First-principles data

Compound; Case; Theory; Remark; Mean defect-induced chemical shift of the silicon 2p binding energy (initial state, 2 atoms at 4.7 Å from the defect centre) [eV]; Initial-state contribution to the defect-induced O 1s binding-energy shift of an atom 4.8 Å from the defect's center [eV]; Initial-state contribution to the defect-induced Si 2p binding-energy shift of an atom 5.3 Å from the defect's center [eV]; Initial-state contribution to the defect-induced Si 2p binding-energy shift of an atom 5.6 Å from the defect's center [eV]
nitrided SiO2/Si(001); "regular Si-Si bond with added H (charge -1; 1.2 Å into the Si from the interface; nearest its centre are H at 0.5 Å, Si at 2.0 Å and O at 2.5 Å) in a stack"; PBEsol on HSE06 geometries; "atoms' shifts narrowly missed their lab check; one small model of the interface; atoms move off their sites"; -0.51; -0.25; -0.50; -0.42